Simulation summary

## SnGeSSe monolayer of the SnS structure type whose top side carries Ge and S and whose bottom side carries Sn and Se, optimized after seeding polar displacements
HSE06 on r2SCAN+rVV10 geometries results
remark: not checked against measurements
in-plane 2D polarization: 450 pC/m
electrostatic potential step (vacuum above minus below): -0.404 V
effective charge of a metal atom over its polar displacement: 4.1 e